DFT results

Compound & Space group & System & Functional & Remark & Result & expt. \\
\hline
A15 V3As & - & +0.5% (110) biaxial strain & PET-OMat-S (machine-learned potential) & - & energy difference ΔE with respect to the unstrained lattice 0.587 meV/atom; mean in-plane stress (negative in compression) 1.475 GPa & - \\
NaKNb2O6 & R3 & - & SevenNet-l3i5 (machine-learned potential) & - & minimum optical phonon frequency ω_min at the Γ point (imaginary modes negative) 23.93 cm^-1 & - \\
rock-salt MgSe & Fm-3m & - & GGA-PBEsol & - & cell parameter a 5.447 Å; crystal density 4.244 g/cm^3; average distance from each atom to its closest neighbor 2.724 Å; d_min(Se–first shell) 2.724 Å; d_max from Se to its first coordination shell 2.724 Å & a = 5.451 Å (NaCl type), density = 4.2 g/cm³ (rock salt) \\
SrPbNb2O6 & P4/mmm & - & r²SCAN & - & V/N 13.3 Å^3/atom & - \\
SbSc3O6 & R3 & in the SbIn3O6 lattice & GGA-PBEsol & - & average distance from each atom to its closest neighbor 2.111 Å; ⟨d⟩ from the Sc site to its 6 NNs 2.175 Å & - \\
Ge3Si5 & P3m1 & -3% (0001) biaxial strain & GW (G₀W₀@PBE) & - & computed smallest valence-to-conduction band gap at the same k-point 1.429 eV & - \\
EuSrVO4 & I4mm & ε_[100] = -1%, uniaxial & GGA-PBEsol & doubtful & N(E) within ~0.2 eV of EF 0.772 states/eV per atom; spin polarization P close to the Fermi level 90.92 % & - \\
Cd4SeTe3 & C2/m & - & GGA-PBEsol & - & E_form -0.30 eV/atom & - \\
GeZrO4 & Cmmm & - & GGA-PBEsol & - & E_form -2.56 eV/atom & - \\
Al3Ge2 & P4/mbm & - & MACE-MPA-0 (machine-learned potential) & - & C11 35.31 GPa; C12 84.69 GPa; C13 53.56 GPa; C33 85.96 GPa; C44 17.16 GPa & - \\
Cs2AuScCl6 & Pmn21 & at 4 GPa & GGA-PBE & - & computed smallest valence-to-conduction band gap at the same k-point 1.255 eV & - \\
GaAlBi2 & P3m1 & -2.4% uniaxial strain along [0001] & GGA-PBE & - & energy difference ΔE with respect to the unstrained lattice 4.483 meV/atom; stress along the uniaxial loading direction (positive for tension) -1.741 GPa & - \\